Calculations on an In atom (bonded to 6 O at 2.07 to 2.47 Å) in non-crystalline In₂O₃ (quenched, defect-free, sample ID 4) with HSE06 on r2SCAN geometries (remark: such values missed their lab check, which had only other elements; a learned potential made the glass) yield a ¹¹⁵In quadrupolar coupling constant C_Q of -311 MHz.